First-principles data

compound, symmetry, system, method, remark, result
WTi2O6, C2, -, r²SCAN, -, DOS within ~0.4 eV of EF 0.311 states/eV per atom; electron spin polarization in an energy window around EF 39.32 %; maximum local spin moment 0.567 μ_B
Ba2LaTaO6, C2/m, pressure: 5 GPa, HSE06, -, distance from lanthanum to the furthest atom in its first coordination sphere 2.360 Å; volumetric change -3.477 %
Rb2HfF4Cl2, C2/m, -, r²SCAN, without LO-TO splitting, top zone-centre optical mode 570 cm^-1
TaNb2Al, P4/mmm, -, PET-OMAD-S (machine-learned potential), -, bulk modulus B 149 GPa
CsScTe2, C2/c, -, r²SCAN, doubtful, directionally averaged hole effective mass (harmonic mean) 1.195 m0
Ti3TaNb2W3Al3, Imm2, under biaxial strain of -1% in the (001) plane, HSE06, -, average volume per atom 16 Å³/atom
Cu4Zn2SiGeSe5S3, P1, -, LDA, doubtful: the gap is so narrow that the bands may be inverted, CBM effective mass 0.08 m0
ZnBi2ZrO6, R3, -, HSE06, -, "computed direct gap Eg,dir 4.392 eV"